[PBE] TiSe (titanium(II) selenide) (P63/mmc), (10-10) surface plane, 11.6 Å film (remark: doubtful: it includes the strain energy of another functional's geometry): surface energy = 0.82 J/m²
[PET-OMAD-S (machine-learned potential)] (100) WGeSi surface (I4mm), 8.1 Å film: surface energy = 2.44 J/m²